Simulation summary

r2SCAN run on amorphous InGaZnO4 of low density (4.75 g/cm³), O atom (bonded to 3 In; 2.87 Å from the defect) at interstitial H (charge -1; as a hydroxyl; nearest metals Zn at 2.3 Å, Ga at 2.3 Å, In at 2.6 Å, In at 2.8 Å and In at 2.8 Å) (remark: such values missed their lab check; a learned potential made the glass; it may ionize in a larger cell; metals trap two of the electrons, and in HSE06 such forms are almost never as stable as charge +1; includes a lasting rearrangement of the glass) finished: C_Q(¹⁷O) = 5.82 MHz, quadrupolar asymmetry parameter ηQ = 0.34